| Compound | Symmetry | Case | Theory | Result |
|---|---|---|---|---|
| C17H12Br2S5 | P-1 | - | r2SCAN+rVV10 | energy above hull 190 meV/atom; cohesive energy 4.86 eV/atom; density 1.91 g/cm³ |
| FePd₉Sb₂ | #123 | - | r2SCAN | volume 15.6 Å³ per atom |
| Sc₆Ni₁₆Si₇ | #225 | - | r2SCAN | states at the Fermi level 0.66 per eV per atom |
| Gd₂Ti₂O₅Te₂ | #139 | - | r2SCAN+rVV10 | states at the Fermi level 0.16 per eV per atom |
| La3Ga2Ge4 | C2/m | - | r2SCAN | interband ε2 (0.5 eV) 40; interband ε2 (0.75 eV) 29; interband ε2 (1 eV) 27; interband ε2 (1.25 eV) 24; interband ε2 (1.5 eV) 23; interband ε2 (2 eV) 18 |
| TaRh₅In₄ | #123 | - | r2SCAN | bulk modulus 167 GPa |
| ScZnAl₂ | #40 | - | r2SCAN | absorption of a small sphere in water (400 to 700 nm) 13 μm²/μm³; absorption of a small sphere in water (700 to 1350 nm) 4.5 μm²/μm³ |
| C₁₂H₁₂Ho₂N₂O₁₆ | #2 | - | r2SCAN+rVV10 | elastic constant (C24) 7.5 GPa; elastic constant (C25) -15.8 GPa; elastic constant (C26) -14.0 GPa; elastic constant (C34) 2.5 GPa; elastic constant (C35) -20.4 GPa; elastic constant (C36) 9.7 GPa |
| SrMg₅Sn₃ | #63 | - | r2SCAN | states at the Fermi level 0.083 per eV per atom |
| CsAu3Si | C2/m | - | r2SCAN | electrons per atom (filled shells, Cs 5p) 6.0; band centre from the Fermi level (filled shells, Cs 5p) -10.13 eV; electrons per atom (filled shells, Au 5d) 9.7; band centre from the Fermi level (filled shells, Au 5d) -4.76 eV; electrons per atom (filled shells, Si 3p) 3.3; band centre from the Fermi level (filled shells, Si 3p) -3.80 eV |
| SrCoSi2 | R-3m | - | r2SCAN | volume 18.7 Å³ per atom |
| Ag2PuO4 | Cmmm | - | r2SCAN+U | magnetisation 0.18 T |
| Sr₂ZnGa₇ | #115 | - | r2SCAN | nearest neighbours (Ga–Ga) 2.53 Å; nearest neighbours (Zn–Ga) 2.61 Å; nearest neighbours (Sr–Ga) 3.34 Å |
| CaFeSi | P4/nmm | - | r2SCAN | reflectance (450 nm) 46 %; reflectance (550 nm) 49 %; reflectance (633 nm) 53 %; reflectance (650 nm) 53 % |
| Ta14NbV | Cmmm | - | r2SCAN | magnetic moment 0.00 μB per atom |
| BaPt₂Cu | #166 | - | r2SCAN | formation energy -0.56 eV per atom |
| Sr₂La₂Mn₄O₁₁ | #139 | - | r2SCAN+U | field gradient Vzz (Sr) 6.31 ×10²¹ V/m²; field gradient's asymmetry (Sr) 0.13; quadrupole coupling size (Sr) 46.5 MHz; highest NQR line (Sr) 7.75 MHz; field gradient Vzz (La) -1.82 ×10²¹ V/m²; field gradient's asymmetry (La) 0.00 |
| LaGaF₆ | #166 | - | HSE06 | calculated least direct gap 8.71 eV; calculated band gap with spin-orbit coupling 8.60 eV |
| Y3PdSn3Ge2 | P-62m | - | r2SCAN | states at Fermi level with spin-orbit coupling 0.52 per eV per atom |
| Mn₂Ni₉Bi | #123 | - | r2SCAN | log moment slope with log volume 0.75; hydrostatic bulk modulus 170 GPa |
| Rb₂Ac₂HfS₆ | #12 | - | r2SCAN+rVV10 | field gradient Vzz (Rb) -4.44 ×10²¹ V/m²; field gradient's asymmetry (Rb) 0.22; quadrupole coupling size (Rb) 14.3 MHz; highest NQR line (Rb) 7.23 MHz; field gradient Vzz (Ac) 19.5 ×10²¹ V/m²; field gradient's asymmetry (Ac) 0.18 |
| Pb₂MnUO₆ | #12 | - | r2SCAN+U | site moments (Mn) 4.22 μB; site moments (U) 0.16 μB |
| LaAg₃Al₂ | #191 | - | r2SCAN | absorption of a small sphere in water (400 to 700 nm) 22 μm²/μm³; absorption of a small sphere in water (700 to 1350 nm) 6.3 μm²/μm³ |
| RuCd₂H₆ | #225 | 99Ru Mössbauer spectrum | r2SCAN | isomer shift against Ru metal (Ru) -0.20 mm/s; quadrupole coupling (Ru) 0.00 mm/s |